We ran GGA-PBEsol on tetragonal Mg5Sc4 [I4/mmm] and found that its ΔE_f is 0.0 eV per atom.
When Ta_Zr in Heusler Zr2TiAl (1 out of 16) is calculated with r²SCAN (remark: doubtful), the total spin magnetic moment of the cell is 19.7 μB.
We ran DFT-LDA on neutral V_Se (6-fold site) in a sheet of Sb3Se4 (28-atom simulation cell, Sb-rich chemical potentials) (remark: doubtful: it includes the strain energy of another functional's geometry) and found that its formation energy E_f is -0.3 eV.
When triclinic Ca2Mg3In2 [P-1] is calculated with GGA-PBEsol, the theoretical band gap E_g is 0.0 eV.
When monoclinic Rb2TeBr3ClI2 [Cm] is calculated with r²SCAN, the theoretical density is 3.978 g/cm^3, the average nearest-neighbor distance is 2.906 Å, the unit-cell parameter a is 10.85 Å, the lattice constant b is 11.45 Å, the lattice parameter c is 7.747 Å and the ∠(a, c) of the conventional cell is 134.1 deg.
We ran r²SCAN on BaSrH2Br4 [Pm] and found that its ΔE_f is -1.9 eV per atom.
When Mn substituting for Cd in CdAs2 [I4122] (1 in 16) is calculated with r²SCAN+rVV10, the total spin magnetic moment of the cell is 5 μB and the highest spin magnetic moment among all atomic sites is 4.479 μB.
We ran r²SCAN on a trigonal YGaGe(11-20) slab [P3m1] (d_slab = 10.3 Å) (remark: doubtful: the cells may differ in a second way, such as a distortion that only some of them made, so their differences needn't come from the stated change) and found that its E_surf is 1.0 J/m2.
We ran HSE on neutral Sb_Au in cubic AuInSb [F-43m] (48-atom simulation cell, with respect to the elemental phases) (remark: doubtful: it includes the strain energy of another functional's geometry) and found that its formation energy E_f is 0.9 eV.
We ran HSE on neutral V_Al (site 2 of 4) in orthorhombic Ti2TaAl9 [Fmmm] (36-atom simulation cell) and found that its electronic density of states near the Fermi level (within about 0.4 eV) is 0.303 states/eV per atom.
When V substituting for Mo in MgMoF6 [P-31c] (1 in 6) is calculated with r²SCAN (remark: doubtful: the run may have ended in a false, metastable or unconverged electronic or spin state), the highest spin magnetic moment among all atomic sites is 1.251 μB.
When tetragonal Cs4In2SeCl9 [I4/mmm] (pair arrangement: intermediate) is calculated with SCAN0 (remark: doubtful: it includes the strain energy of another functional's geometry), the pair interaction energy (negative = attractive) is -0.030 eV.
We ran HSE06+D3(BJ) on a sheet of monoclinic TiS2 [C2/m] (4 layers thick) and found that its theoretical minimum direct energy gap is 1.132 eV.
When a monoclinic Ga6PAs5(010) slab [Cm] (d_slab = 17.9 Å) is calculated with r²SCAN, the electron affinity χ is 4.0 eV.
When a (010) film of La2C2O (thickness: approx. 9 Å, indexing: ordered cell, substitution: N for outermost C) is calculated with HSE, the electron work function is 1.7 eV.
We ran AM05 on Pb substituting for Ga (next to 3 Pd, 2 Pt and 6 Ti) in Ti2PtPdGa2 [P-6m2] (1 in 12) (remark: doubtful: it includes the strain energy of another functional's geometry) and found that its substitution energy is 1.6 eV.